Calculated properties

* Cd3Zn4S6Se (R3m): PET-MAD-S 1.6 (machine-learned potential) lowest optical phonon at the zone centre (negative if imaginary) 25.51 cm⁻¹
* In₃Al₂PSb₄ (R3m), +3% (0001) biaxial strain: GAM lowest optical phonon at the zone centre (negative if imaginary) 25.82 cm⁻¹